Calculated properties

compound	case	method	remark	excess energy of B on a substitutional site over the most favorable B configuration there [eV]	energy of the B interstitial relative to the lowest-energy B configuration there [eV]
diffusion of B along a Σ9 (114)[1-10] symmetrical tilt grain boundary in body-centred cubic W	-	RPBE	the same calculation in r2SCAN missed its lab check	2.11	0.00
B diffusion along the coincidence interface of Ru(0001) with N-terminated TiN(111)	matched at 16:13 surface cells, rotated by 13.9°, TiN strained by 0.3% and 0.3%	PBEsol	the same calculation in r2SCAN missed its lab check; an idealized interface	0.80	0.00